| formula | space group | system | functional | remark | result |
|---|---|---|---|---|---|
| zircon-type ZrSiO4 | - | Rh at the Zr position (Rh_Zr) | hybrid DFT (HSE06) | - | nearest-neighbor Rh-O distance (charge state +3) 1.88 Å; Rh displacement from the ideal lattice site, charge state +3 0.50 Å; nearest-neighbor Rh-O distance (charge state +1) 1.97 Å; Rh displacement from the ideal lattice site, charge state +1 0.36 Å; nearest-neighbor Rh-O distance (charge state 0) 1.93 Å; Rh displacement from the ideal lattice site, charge state 0 0.48 Å |
| La at the Σ5 (210)/[001] symmetric tilt GB in body-centred cubic Mo | - | solute concentration at the boundary of 1 atom/0.89 nm² | DFT-PBEsol | the same calculation in r2SCAN missed its lab check | min E_seg vs. substitutional solute in bulk Mo (E_seg < 0: segregation favored) -1.87 eV |
| reaction [Pb(C6H4O2)(H2O)2] + C6H4O2²⁻ ⇌ [Pb(C6H4O2)2]²⁻ + 2 H2O in aqueous solution | - | ligand, in any protonation state: catecholate | LC-ωPBE-D3(BJ)/SMD//B3LYP-D4 with no outer waters | the same calculation in ωB97M-V/SMD missed its lab check; the method's mean absolute error on like measurements is 10.4 log units | lg K for complex formation at 25 °C 14.1 |
| cubic scandia | Ia-3 | N at the O position neighboring H at an interstitial site (N_O–H_i), charge-state-specific ground-state geometry | DD-r2SCAN | the pair may not be bound; not checked against measurements | V_rel (q = +3, E_F = VBM) 9.5 Å3; relaxation volume for q = +3, E_F at the CBM 13.4 Å3 |